Simulation summary

We ran vdW-DF-cx on hcp Dy and found that its lattice parameter a is 3.543 Å and its cell parameter along the c axis is 5.529 Å. In experiments on it, a = 3.593 Å (hcp).

We ran BLYP on CaZn2P2 (calcium zinc phosphide) [P-3m1] and found that its lattice parameter a is 4.111 Å and its cell parameter along the c axis is 6.984 Å. When it is measured, a = 4.038, c = 6.836 Å (CaAl2Si2 type, X-ray diffraction).

When titanite (CaO5SiTi) [C2/c] is calculated with AM05, the lattice parameter a is 6.596 Å, the b-axis length is 8.683 Å, the cell parameter along the c axis is 7.059 Å and the angle β between lattice vectors a and c is 114.01 degrees.

We ran RPBE on scheelite-type GeO4Zr and found that its lattice parameter a is 4.941 Å and its cell parameter along the c axis is 10.828 Å. Experimentally, GeO4Zr (I41/a) has a = 4.871, c = 10.57 Å (scheelite).